Computed values

[r2SCAN] Bi3LuO6 (space group P2/c, No. 13), (1 1 1) surface plane (remark: may be polar): surface energy = 0.7 J/m2